First-principles data

rhombohedral TiAlCu3 [R3m]
functional: DFT (r2SCAN)
remark: doubtful: it includes the strain energy of another functional's geometry
alloy formation enthalpy from the I4/m parent compounds TiCu4 and TiAl4: -37.79 meV per atom

rhombohedral TiAl2Cu2 [R-3m]
functional: EAM (force field)
remark: doubtful: the cell and its end members may not have kept one structure
alloy formation enthalpy from the I4/m parent compounds TiCu4 and TiAl4: -57.60 meV per atom